Simulation summary

optB88-vdW//r2SCAN+rVV10 gives the reaction SiH3(nBu) → SiH2(nBu)* + H* (SiH3(nBu) = butylsilane) on amorphous Al2O3 with 7.2 OH per nm² (1.11 nm² cell) (remark: r2SCAN+rVV10 missed its lab check on barriers; includes a surface proton's move; one patch of a glass that a learned potential made; the slab has a lower form) an activation barrier from the adsorbed state of 0.98 eV.